With PBE+D3(BJ), we obtain for a neutral Ta self-interstitial in TaNbW₂Se₈ (#187) (calculated in a cell of 36 atoms) a density of states within about 0.4 eV of the Fermi energy of 0.397 states/eV per atom. Calculations on NbMoO₄ (#1) with LDA (remark: doubtful) yield a density of states within about 0.4 eV of the Fermi energy of 0.305 states/eV per atom. Calculations on Pt₄GeSi₃ (#6) with r²SCAN yield a density of states within about 0.4 eV of the Fermi energy of 0.234 states/eV per atom. With LDA, we obtain for Ga on a lattice site in face-centered cubic indium (substituted fraction x = 1/27) a density of states within about 0.4 eV of the Fermi energy of 0.421 states/eV per atom. Calculations on As replacing Si (site 9 of 9) in CSi₃ (#6) (substituted fraction x = 1/18) with PBEsol yield a density of states within about 0.4 eV of the Fermi energy of 0.174 states/eV per atom. With LDA, we obtain for Pd replacing Ir in LiIrGa₂ (#139) (25% Pd doping, +1.5% biaxial strain in the (001) plane) a density of states within about 0.4 eV of the Fermi energy of 0.358 states/eV per atom. With LAK, we obtain for Pd replacing Ru in RuCu₂Al₆ (#164) (substituted fraction x = 1/4) a density of states within about 0.4 eV of the Fermi energy of 0.336 states/eV per atom. With RPBE, we obtain for Zr₅Al₂C₃ (#12) a density of states within about 0.4 eV of the Fermi energy of 0.340 states/eV per atom.